First-principles data

Calculations on Ca₃AsIBr₂ (No. 123) with r2SCAN yield a frequency of the lowest Γ-point optical mode (negative values denote imaginary frequencies) of 16.71 cm^-1, a relative permittivity εr (electronic contribution, averaged over directions) of 4.785 and a long-wavelength index of refraction (isotropic average) of 2.187. With PET-OMat-S (machine-learned potential), we obtain for MoGeSi (No. 65) a frequency of the lowest Γ-point optical mode (negative values denote imaginary frequencies) of 159.0 cm^-1. Calculations on SnSr₆GeNF (No. 216) (on the lattice of Sr6SnPbNF) with PBEsol yield a frequency of the lowest Γ-point optical mode (negative values denote imaginary frequencies) of -36.53 cm^-1. Calculations on Zn₄BeSe₃Te₂ (No. 44) (-0.5% uniaxial strain along [010]) with r2SCAN yield a frequency of the lowest Γ-point optical mode (negative values denote imaginary frequencies) of 47.46 cm^-1, a relative permittivity εr (electronic contribution, averaged over directions) of 6.856 and a long-wavelength index of refraction (isotropic average) of 2.618. Calculations on Nb₂WV₂ (No. 166) with SevenNet-l3i5 (machine-learned potential) yield a frequency of the lowest Γ-point optical mode (negative values denote imaginary frequencies) of 108.3 cm^-1. Calculations on AlScN₂ (No. 26) with PBEsol yield a frequency of the lowest Γ-point optical mode (negative values denote imaginary frequencies) of 122.8 cm^-1, a lattice thermal conductivity (κxx + κyy + κzz)/3 at room temperature of 36.85 W/(m·K) and an orientation-averaged phonon thermal conductivity at room temperature for isotopically pure material of 36.86 W/(m·K). With PBEsol, we obtain for GeCu₂O₄ (No. 15) (+1.2% uniaxial strain along [100]) a frequency of the lowest Γ-point optical mode (negative values denote imaginary frequencies) of 97.48 cm^-1. With SevenNet-0 (machine-learned potential), we obtain for Hg₄Mg₂S₃Se₃ (No. 10) a frequency of the lowest Γ-point optical mode (negative values denote imaginary frequencies) of -120.4 cm^-1. With HSEsol, we obtain for Cr3C (Immm) a frequency of the lowest Γ-point optical mode (negative values denote imaginary frequencies) of 176.3 cm^-1. Calculations on AlGaPt₂Sr (No. 119) with HSE06 yield a frequency of the lowest Γ-point optical mode (negative values denote imaginary frequencies) of 94.23 cm^-1. With r2SCAN, we obtain for digallium tritelluride (No. 109) (+1.5% biaxial strain in the (001) plane, other dimensions held) a frequency of the lowest Γ-point optical mode (negative values denote imaginary frequencies) of 31.94 cm^-1, a relative permittivity εr (electronic contribution, averaged over directions) of 6.854 and a long-wavelength index of refraction (isotropic average) of 2.618. Calculations on CrB-type YGe (+0.8% biaxial strain in the (001) plane) with HSEsol yield a frequency of the lowest Γ-point optical mode (negative values denote imaginary frequencies) of 111.7 cm^-1. Calculations on CrAu₂O₂ (No. 164) with PBEsol yield a frequency of the lowest Γ-point optical mode (negative values denote imaginary frequencies) of 25.06 cm^-1. With r2SCAN, we obtain for stannite copper cadmium tin selenide (No. 121) a frequency of the lowest Γ-point optical mode (negative values denote imaginary frequencies) of 47.90 cm^-1. With EAM (force field), we obtain for MoSi2-type AlAu₂ (+1% biaxial strain in the (110) plane) a frequency of the lowest Γ-point optical mode (negative values denote imaginary frequencies) of 89.34 cm^-1. Calculations on Ta₄W₃Nb₂ (No. 164) (on the lattice of Nb2W3Mo4) with SevenNet-0 (machine-learned potential) yield a frequency of the lowest Γ-point optical mode (negative values denote imaginary frequencies) of 59.07 cm^-1.